DFT results

- Zn5IrLa2 (Cmcm): DFT-r2SCAN interband ε2 (3 eV) 12, interband ε2 (5 eV) 7.4
- Sn2KSe4 (Cm): r2SCAN+rVV10 elastic constant (C44) 5.7 GPa, elastic constant (C55) 5.7 GPa, elastic constant (C66) 10.9 GPa, elastic constant (C15) 0.0 GPa, elastic constant (C25) -2.4 GPa, elastic constant (C35) -1.7 GPa
- MoWMnO6 (Pc): r2SCAN+U site moments (Mn) 4.13 μB, site moments (Mo) -1.04 μB
- YNaS2 (R-3m): DFT-r2SCAN mean electron mass 0.58 m_e
- Al2Se3 (Imm2): r2SCAN+rVV10 electron density of states mass 0.42 m_e, effective density of conduction states at 300 K 6.9e+18 per cm³, distance to the next conduction band 0.86 eV, hole mass 0.90 m_e, hole density of states mass 1.5 m_e, effective density of valence states at 300 K 4.6e+19 per cm³
- Sr2YS3 (P-3m1): DFT-r2SCAN mean Bader charge (Sr) 1.46 e, mean Bader charge (Y) 1.84 e, mean Bader charge (S) -1.59 e
- C16H36Ag2N4O5 (C2): r2SCAN+rVV10 shear modulus 3.6 GPa, Young's modulus 10.0 GPa, Poisson ratio 0.38, density 1.80 g/cm³, hydrostatic bulk modulus 12.7 GPa, universal anisotropy index 5.1
- TbFe2B2 (I4/mmm): DFT-r2SCAN reflectance (450 nm) 44 %, reflectance (550 nm) 41 %, reflectance (633 nm) 50 %, reflectance (650 nm) 52 %
- Al2GaTe3 (C2/m): r2SCAN+rVV10 elastic constant (C11) 28.1 GPa, elastic constant (C12) 16.9 GPa, elastic constant (C13) 11.0 GPa, elastic constant (C22) 75.5 GPa, elastic constant (C23) 8.9 GPa, elastic constant (C33) 56.8 GPa
- ZnPt3Ca2 (R-3m): DFT-r2SCAN interband ε2 (0.5 eV) 35, interband ε2 (0.75 eV) 66, interband ε2 (1 eV) 34, interband ε2 (1.25 eV) 30, interband ε2 (1.5 eV) 22, interband ε2 (2 eV) 18
- Zn2MgSeO6 (C2/c): DFT-r2SCAN electron density of states mass 0.33 m_e, effective density of conduction states at 300 K 4.8e+18 per cm³, distance to the next conduction band 1.67 eV, hole mass 3.7 m_e, hole density of states mass 15 m_e, effective density of valence states at 300 K 1.5e+21 per cm³
- SnBeF4 (P21/m): r2SCAN+rVV10 field gradient Vzz (Be) 0.112 ×10²¹ V/m², field gradient's asymmetry (Be) 0.10, quadrupole coupling size (Be) 0.144 MHz, highest NQR line (Be) 0.072 MHz, field gradient Vzz (Sn) -17.7 ×10²¹ V/m², field gradient's asymmetry (Sn) 0.12
- Na6TeO6 (R-3): DFT-r2SCAN nearest neighbours (Te–O) 1.97 Å, nearest neighbours (Na–O) 2.26 Å
- Ba2AlSbO6 (Fm-3m): r2SCAN + spin-orbit coupling valence split off energy 0.018 eV, valence spin splitting 0.00 meV, valence spin splitting coefficient α 0.00 eV Å, conduction spin splitting 0.00 meV, conduction spin splitting coefficient α 0.00 eV Å
- Pt6Co2V (Fmmm): DFT-r2SCAN log moment slope with log volume 1.05, hydrostatic bulk modulus 239 GPa
- GaAu3Ca2 (Fmmm): DFT-r2SCAN unscreened plasma energy of free electrons 5.07 eV, least unscreened plasma energy over polarisations 5.01 eV, lowest plasmon 11.32 eV, plasmonic quality −ε1/ε2 at 633 nm 1.1, sunlight absorbed by an opaque piece 32 %, daylight through a 10 nm film 45 %